Computed values

## tetragonal BaBi2Zn2 (P4/nmm)
r2SCAN meta-GGA results
net magnetization: 0.00 μB per atom

## monoclinic Lu4O4SeTe (P2/m)
HSE06 hybrid DFT results
calculated VBM–CBM gap: 1.86 eV

## Ho2O3 (R-3c)
HSE06 hybrid DFT results
remark: 4f levels left out
calculated min. direct gap: 6.18 eV
measured: Ho2O3 (Ia-3): band gap = 5.3 eV

## orthorhombic CoCuKS2 (Cccm)
r2SCAN meta-GGA results
volumetric mass density: 3.83 g/cm^3
energy relative to competing phases: -10 meV atom⁻¹
E_coh: 3.83 eV atom⁻¹

## tetragonal Cl2Cs4Pt (I4/mmm)
r²SCAN+rVV10 results
volumetric mass density: 4.90 g/cm^3
energy relative to competing phases: 54 meV atom⁻¹
E_coh: 3.03 eV atom⁻¹

## orthorhombic LiCl·H2O (Cmcm)
r²SCAN+rVV10 results
volumetric mass density: 1.86 g/cm^3
energy relative to competing phases: -24 meV atom⁻¹
E_coh: 3.61 eV atom⁻¹
measured: LiCl(H2O) (tetragonal, P42/nmc): density = 1.78 g/cm³

## monoclinic CuSc2Si2 (C2/m)
r2SCAN meta-GGA results
net magnetization: 0.08 μB per atom

## Ac2SeF4 (R-3m)
DD-r²SCANH with spin-orbit coupling results
Eg^dir − Eg (DD-r2SCANH): 0.00 eV